{"compound": "N2W", "space_group": "No. 166", "method": "HSE03", "c13 [GPa]": 300.2, "c33 [GPa]": 499.5, "c44 [GPa]": 177.9, "νH": 0.409, "aggregate compressional wave velocity VP [km/s]": 6.056, "shear sound speed (polycrystalline) [km/s]": 2.373}